First-principles data

Crystal & Symmetry & System & Theory & Remark & Result & observed \\
\hline
ordered CsRb₂Au₃Sb₀.₅As₁.₅ & Pm, No. 6 & - & DFT-HSE06 & - & median optical transition energy 3.754 eV & - \\
Cs₂GeBr₆ & Fm-3m, No. 225 & (110) surface, 3.8 Å thin film & DFT-r2SCAN & - & E_vac − E_CBM 4.65 eV & - \\
2H-CrS2 & P63/mmc & Al substituting for Cr, 1 in 8 & r2SCAN+rVV10 & doubtful: it relaxed to a cell whose proportions differ from the given one's by over 8% & substitution energy 1.27 eV & - \\
La3NiIn5 & P31m & Sn substituting for In (9-fold site), 1 in 15 & SG4 & - & density of states within about 0.4 eV of the Fermi energy 0.598 states/eV per atom & - \\
L12 PtNi₃ & - & gallium on the nickel site, substituted fraction x = 1/24 & DFT-PBEsol & - & substitution energy -1.20 eV & - \\
Ta₂C (tantalum hemicarbide) & P-31m, No. 162 & (10-10) surface, 17.1 Å thin film & DFT-PBEsol & - & density of states within about 0.2 eV of the Fermi energy 0.498 states/eV per atom & - \\
scandium titanium antimonide (Sc₄TiSb₅) & I4/mmm, No. 139 & - & DFT-PBEsol & - & density of states within about 0.2 eV of the Fermi energy 0.395 states/eV per atom; isotropic shear modulus μ (Hill approximation) 38.51 GPa; VRH Young's modulus 98.92 GPa; stiffness matrix element C11 125.6 GPa; stiffness matrix element C12 80.09 GPa; stiffness matrix element C13 23.73 GPa & - \\
α-magnesium sesquicarbide & - & (100) surface, 13.2 Å thin film & DFT-r2SCAN & - & γ_surf 1.53 J/m2 & - \\
intermetallic HfRh₄Zn₂Al & P4/mmm, No. 123 & germanium on the aluminum site, substituted fraction x = 1/4 & DFT-r2SCAN & - & substitution energy 0.88 eV & - \\
Sc₂PBi & R3m, No. 160 & (11-20) surface, 7.4 Å thin film & DFT-HSE06 & doubtful: it includes the strain energy of another functional's geometry & γ_surf 1.07 J/m2 & - \\
ordered ZnSe₀.₅Te₀.₅ & I-42d, No. 122 & (110) surface, 10.4 Å thin film & DFT-r2SCAN & - & γ_surf 0.36 J/m2 & - \\
Ga2AsSb & Pmn21 & (100) surface, 10.4 Å film & HISS & - & computed direct gap Eg,dir 1.424 eV & bulk GaAs0.5Sb0.5 (alloy, F-43m): band gap 0.81 eV \\
vacancy-ordered double perovskite potassium hexachlorotitanate & - & (111) surface, 22.5 Å thin film & DFT-r2SCAN & - & computed direct gap Eg,dir 2.443 eV & - \\
Cu2O3 & Fdd2 & (110) surface, 3.7 Å film & DFT-r2SCAN & - & γ_surf 1.71 J/m2 & - \\
α-hafnium diantimonide & - & (010) surface, 18.7 Å thin film & DFT-r2SCAN & - & γ_surf 0.86 J/m2 & - \\
Zr2Si & I4/mcm & Ir substituting for Zr, 1 in 16 & DFT-HSE06 & - & density of states within about 0.4 eV of the Fermi energy 0.436 states/eV per atom & - \\
intermetallic Rh₄Ni₅ & I4/mmm, No. 139 & - & DFT-PBEsol & - & ΔHf 0.05 eV per atom & - \\
antifluorite magnesium germanide & - & vanadium on the magnesium site, substituted fraction x = 1/32 & DFT (LDA) & doubtful: the moment doesn't fit the electron count, so bands are partly filled on this k-mesh & M_tot per cell 2.733 μ_B; maximum atom-resolved spin moment 2.015 μ_B & - \\
yttrium platinum phosphide (YPt₃P) & I4mm, No. 107 & (100) surface, 5.9 Å thin film & MS1 & doubtful: it includes the strain energy of another functional's geometry & γ_surf 1.71 J/m2 & - \\
Ba₂In₂O₅ (barium indate) & C2/m, No. 12 & magnesium on the indium site, substituted fraction x = 1/8 & DFT-HSE06 & - & substitution energy -0.41 eV & - \\
titanium niobium aluminum carbide (Ti₃Nb₂Al₂C₃) & R-3m, No. 166 & neutral aluminum vacancy, periodic cell with 40 atoms & DFT-PBEsol & - & density of states within about 0.4 eV of the Fermi energy 0.447 states/eV per atom & - \\
Heusler TiCo2Al & Fm-3m & - & PBEsol+DMFT & - & max. long-lived d moment (PM state) 0.355 μ_B; largest instantaneous d-shell moment m_inst 1.581 μ_B & - \\
intermetallic MnNiZn₆ & P4/mmm, No. 123 & neutral zinc vacancy (site 2 of 2), 32-atom cell, chemical potentials of the pure elements & r2SCAN+rVV10 & - & E_f 1.17 eV & - \\
FeCo7 & Fm-3m & neutral Fe-on-Co antisite (next to 12 Co), 32-atom cell & TM & - & density of states within about 0.4 eV of the Fermi energy 0.884 states/eV per atom; spin polarization near EF -63.72 %; M_tot per cell 58.9 μ_B; maximum atom-resolved spin moment 2.664 μ_B & - \\
intermetallic Sc₅FeZn₄ & P4/mmm, No. 123 & - & DFT (LDA) & - & density of states within about 0.4 eV of the Fermi energy 0.888 states/eV per atom & - \\
Sc5Sb4Se & Immm & (001) surface, 10.1 Å film & DFT-PBEsol & - & γ_surf 1.20 J/m2 & - \\
scandium palladium oxide (Sc₃PdO) & Cmcm, No. 63 & nitrogen on the oxygen site, substituted fraction x = 1/6 & MACE-MPA-0 (machine-learned potential) & - & substitution energy 2.48 eV & - \\
intermetallic Ru₂CuAl₃ & P4/nmm, No. 129 & neutral carbon in an interstitial position, periodic cell with 24 atoms & DFT-r2SCAN & - & density of states within about 0.4 eV of the Fermi energy 0.348 states/eV per atom & - \\
intermetallic YIrGa & Pnma, No. 62 & (001) surface, 11.5 Å thin film & DFT-r2SCAN & - & computed bandgap 0.00 eV & - \\
SrY2S3 & P-3m1 & P substituting for S (next to 6 Y), 1 in 12 & r2SCAN+SOC & - & density of states within about 0.4 eV of the Fermi energy 0.285 states/eV per atom & - \\
MnWO4 & Cmcm & neutral Mn vacancy, 36-atom cell & DSH & not the ground state; doubtful & computed largest energy gap near the Fermi level 1.818 eV & - \\
ScGeO & P4/nmm & (100) surface, 7.4 Å film & vdW-DF-C09 & - & computed bandgap 0.00 eV & - \\